Computed values

formula; method; remark; ΔG_ads (harmonic approximation, 200 °C, 10 Pa) [eV]; ΔG_ads (harmonic approximation, 300 °C, 10 Pa) [eV]; ΔG_ads (harmonic approximation, 400 °C, 10 Pa) [eV]
MoBr3 adsorbed on Mo(111); rev-vdW-DF2; "this method missed its lab check on binding energies; some starts fell apart, so it may be short-lived"; -6.08; -5.79; -5.51